First-principles data

When hexagonal Li5Pt (#189) is calculated with DFT (PBEsol), the incompressibility is 33 GPa.
When rhombohedral Mo2Cr3Fe (#166) (+1.5% uniaxial strain along [11-20]) is calculated with DFT (PBEsol), the frequency of the lowest Γ-point optical mode (negative values denote imaginary frequencies) is 125.2 1/cm.
We ran rSCAN on monoclinic As2OSe2 (#12) (remark: doubtful: it includes the strain energy of another functional's geometry) and found that its E_form is -0.40 eV/atom.
When cubic PtAgZn2 (#225) is calculated with DFT (PBEsol), the electronic density of states near the Fermi level (within about 0.2 eV) is 0.299 states/eV per atom, the mean Fermi velocity ⟨v_F⟩ is 11.14 10⁵ m/s, the polycrystalline shear modulus in the Voigt-Reuss-Hill approximation is 30.12 GPa, the Hill-averaged Young's modulus is 84.90 GPa, the c11 is 162.3 GPa and the c12 is 153.2 GPa.